| Crystal | Symmetry | Method | Result |
|---|---|---|---|
| Al4Cu2Ni3Pt | P3m1 | EAM (force field) | V/N 14.8 Å^3/atom |
| Pt3As2Se2 | I213 | DFT (PBE) | density 10.76 g/cm³; mean nearest-neighbour (NN) spacing 2.482 Å; cell parameter a 8.200 Å; As-site bond length averaged over the 6 nearest neighbours 2.852 Å |